Calculated properties

formula  space group  theory  remark  energy of mixing from ScLaSe3 and InLaSe3 in the P21/m structure [meV/atom]
ScInLa₂Se₆  Pm, no. 6  OFR2  doubtful: it includes the strain energy of another functional's geometry  22.5